Calculated properties

Compound; Functional; Si-S distance to the leaving ligand in the reactant [Å]; Total Wiberg-Mayer bond order to the leaving ligand; Relaxed force constant of the bond that breaks [N/m]; Bader charge on the leaving ligand in the reactant [e]; Electronic dissociation energy to unrelaxed fragments [kJ/mol]
gas-phase reaction SiF3(SH) → SiF3 + SH; PBE0-D3(BJ); 2.090; 1.02; 289; -0.66; 404